{"compound": "Mo(NMe2)4 adsorbed on bare TiN(100)", "system": "molecular adsorption, coverage 0.86 nm⁻²", "method": "vdW-DF2", "closest bonding distance of adsorbate Mo to surface Ti [angstrom]": 2.73}